Simulation summary

Task: estimate the DFT-HSE06 result for a F-on-Ge substitution (F(Ge)) in GeSi3 (P-4m2) (an ordered alloy) (remark: a charge may not be stable; this method missed its lab check).
Answer: E(0/-) - E_VBM 0.82 eV and E_CBM - E(0/-) 0.10 eV

Task: estimate the G0W0 from r²SCAN + r²SCAN+rVV10 relaxation energies result for a Sn-on-Mo substitution (Sn(Mo)) in 2H-MoSe2 (remark: not converged with the cell's size; not checked against measurements).
Answer: E(-/2-) - E_VBM 0.95 eV

Q: What does dielectric-dependent range-separated hybrid r²SCAN give for substitutional CN on the Te site in a freestanding 2H-MoTe2 monolayer (remark: the defect holds the carrier little better than the perfect sheet does; such values missed their lab check)?
A: The E(-/2-) - E_VBM is 2.00 eV, the E_CBM - E(-/2-) is -0.09 eV and the ε(-1/-2) vs. vacuum is -3.40 eV.

Task: estimate the DFT-r2SCAN result for O at an interstitial site in amorphous In-Ga-Zn oxide (In:Ga:Zn = 1:1:2 at. ratio) (at a site where it rests at charge 0 as a peroxide ion, with O bonded to In at 2.17 Å, Zn at 2.25 Å, In at 2.31 Å, and O bonded to Zn at 1.95 Å, In at 2.12 Å) (remark: a learned potential made the glass; not checked against measurements, and a related check on crystals missed; one site in one model).
Answer: E(0/2-) - E_VBM 0.36 eV